First-principles data

| Formula | Symmetry | Case | Method | First-shell Ta bond distance (max.) [Å] | Average lateral strain [%] |
|---|---|---|---|---|---|
| Ta2O5 (tantala) | Cmmm, #65 | -2% axial strain in the [010] direction | DFT-PBE | 2.184 | 0.565 |